{"formula": "orthorhombic Ru3CoAgAl4", "sg": "Fmm2", "case": "+3.6% (001) biaxial strain", "xc": "SOGGA11", "remark": "doubtful: the average over energy may be far from the value at the Fermi level itself, and can even change the other way", "density of electronic states g(E) within roughly 0.2 eV on either side of the Fermi level [states/eV per atom]": 0.821}
{"formula": "orthorhombic Cu2SnTe3", "sg": "Imm2", "xc": "GGA-PBEsol", "density of electronic states g(E) within roughly 0.2 eV on either side of the Fermi level [states/eV per atom]": 0.152}
{"formula": "ScRhGe", "sg": "P-62m", "case": "-0.8% uniaxial strain along [11-20]", "xc": "r2SCAN+rVV10", "density of electronic states g(E) within roughly 0.2 eV on either side of the Fermi level [states/eV per atom]": 0.346, "strain-induced change in total energy [meV per atom]": 0.666, "longitudinal stress in uniaxial tension (+) or compression (−) [GPa]": -1.678}
{"formula": "tetragonal HfIrGa5", "sg": "P4/mmm", "xc": "optB88-vdW", "density of electronic states g(E) within roughly 0.2 eV on either side of the Fermi level [states/eV per atom]": 0.383}